DFT results

compound	case	functional	remark	result
clean W(110)	reaction AlMe2(OiPr) → AlC4H10O* + CH3* (AlMe2(OiPr) = isopropoxodimethylaluminium) at a full inhibitor layer of acetylacetone (enol) (bound by Hacac → C5H7O2* + ½ H2; 2.7 per nm²), less one molecule per cell,, 1.48 nm² slab cell, gas phase at 10 Pa	transition-state theory on r²SCAN+rVV10	not checked against measurements; from a constrained structure, not a true saddle; with estimated vibrations	log kb (base 10, backward reaction, s⁻¹) at 250 °C 9.8; log10 of the site-normalized forward reaction rate in s⁻¹ at 250 °C, treating the reaction as irreversible 4.3
TiN(111) ending in a complete oxygen layer at the would-be nitrogen sites, with every third O atom bonded to H	reaction O-H* + Hf(NO3)4 → O-Hf(NO3)3* + HNO3, 0.93 nm² slab cell, gas phase at 10 Pa	transition-state theory on rev-vdW-DF2//r²SCAN+rVV10	this method missed its lab check on sticking probabilities; a lower path may exist	log kb (base 10, backward reaction, s⁻¹) at 250 °C 11.2; log10 of the reaction probability per surface collision at 250 °C -4.4